Calculated properties

Within DD-r2SCANH with spin-orbit coupling, zinc-blende magnesium selenide (#216) is found to have a calculated energy band gap of 4.48 eV. In the lab, it shows a band gap of 4.05 eV (zinc blende, 300 K). CuCo2P2O8 (#14) was studied in r2SCAN+U, where its B0 equals 82 GPa. CaCoTiP3O12 (#161) was studied in r2SCAN+U, where its total magnetic moment per atom equals 0.00 μB/atom. Within Boltzmann equation in r2SCAN+rVV10, with Hg's mass set to 24.3, HgZn3Se4 (Pmn21) (temperature: 300, mass of: Hg, mass: 24.3) is found to have an off-diagonal share of the phonon thermal conductivity at room temperature from r2SCAN Boltzmann transport with one atomic species assigned a different mass of 3.19 %, a relative weight of four-phonon processes in the scattering of heat-conducting phonons at room temperature after changing the mass of one atomic species (r2SCAN Boltzmann transport) of 23.0 %, a phonon MFP at 50% κL accumulation at room temperature from the r2SCAN BTE with the atomic mass of one element modified of 119.1 nm, a lattice thermal conductivity along the a axis at room temperature from the Boltzmann transport equation in r2SCAN with the atomic mass of one element changed of 6.05 W m-1 K-1, a phonon thermal conductivity along the b axis at room temperature from r²SCAN Boltzmann transport calculations with the mass of one atomic species modified of 6.14 W m-1 K-1 and a c-axis lattice thermal conductivity at room temperature from the Boltzmann transport equation in r2SCAN with the atomic mass of one element altered of 6.38 W m-1 K-1.